{"compound": "CsBaAu3H6", "space_group": "R3", "method": "r2SCAN shifted to the HSE06 gap", "ordinary-ray index of refraction at a wavelength of 589 nm": 2.17, "n (E ∥ c, λ = 589 nm)": 2.00}
{"compound": "Ag2CuCdBr6", "space_group": "P1", "method": "r2SCAN+rVV10 shifted to the HSE06 gap", "refractive index at 589 nm in a direction 29° from the a axis": 1.85, "principal refractive index at 589 nm (axis inclined 32° to c)": 1.98, "refractive index for 589 nm light polarised at an angle of 53° to the b-axis": 2.10}
{"compound": "ZnIn2Po4", "space_group": "I-4", "method": "r2SCAN+rVV10 shifted to the HSE06 gap", "ordinary-ray index of refraction at a wavelength of 589 nm": 4.80, "n (E ∥ c, λ = 589 nm)": 4.61}
{"compound": "Na2AmO2(BO3)", "space_group": "Cmcm", "method": "r2SCAN shifted to the HSE06 gap", "refractive index along the a axis at 589 nm": 2.04, "refractive index at 589 nm for light polarized along b": 1.86, "n (E ∥ c, λ = 589 nm)": 1.79}
{"compound": "C13H9NO2", "space_group": "P21", "method": "r2SCAN+rVV10 shifted to the HSE06 gap", "n (E ∥ c, λ = 589 nm)": 1.89, "refractive index at 589 nm for light polarized along b": 1.97, "RI (589 nm, ⊥ bc plane)": 2.37}
{"compound": "Cs2ThBr8", "space_group": "C2/m", "method": "r2SCAN+rVV10 shifted to the HSE06 gap", "refractive index at 589 nm for light polarized along b": 1.68, "principal refractive index at 589 nm (axis inclined 56° to c)": 1.71, "refractive index at 589 nm in a direction 26° from the a axis": 2.21}
{"compound": "Cs2LiAgF4", "space_group": "I-4", "method": "r2SCAN shifted to the HSE06 gap", "ordinary-ray index of refraction at a wavelength of 589 nm": 1.57, "n (E ∥ c, λ = 589 nm)": 1.59}
{"compound": "low gallium albite (NaGaSi3O8)", "method": "r2SCAN shifted to the HSE06 gap", "refractive index at 589 nm in a direction 23° from the a axis": 1.55, "refractive index for 589 nm light polarised at an angle of 59° to the b-axis": 1.55, "refractive index for 589 nm light polarised at an angle of 33° to the b-axis": 1.56}